Calculated properties

formula & symmetry & theory & remark & highest zone-center phonon [cm⁻¹] \\
\hline
monoclinic Ni2PdIrSi4 & #6 & SevenNet-0 (machine-learned potential) & doubtful: it relaxed to a cell whose proportions differ from the given one's by over 8%; without LO-TO splitting & 381 \\
trigonal MgLi$_2$SiO$_4$ & P$\bar{3}$m1 & SevenNet-0 (machine-learned potential) & without LO-TO splitting & 884 \\